- ZrSnS2Se2 in P-3m1, Sb substituting for Sn, 1 in 4: r²SCAN+rVV10 (remark: doubtful: it includes the strain energy of another functional's geometry) energy of substitution 1.15 eV
- Sc6AsS5 in C2/m: SevenNet-0 (machine-learned potential) formation enthalpy -1.81 eV per atom